crystal	case	theory	remark	net Mo growth per cycle (300 °C) [atoms/nm²]
molybdenum deposition on a Mo(111) substrate by thermal ALD with sequential CpMo(NO)(CO)2 and O₃ exposures	doses: 10 Pa for 2 s then 100 Pa for 10 s, with 5 s purges	a mean-field microkinetic model on rev-vdW-DF2 (worse than guessing on published processes)	this model missed its lab check; the growth of metal is probably false, as such processes give oxides; the precursor already loosens a ligand as it lands; the model has no sink for the precursor's carbon, so any that stays limits growth; saturation is unsure, as dense layers rebuild the surface; by-products leave only because the model's crowding weakens their binding; self-limited growth, with solid MoO2 favoured	4.8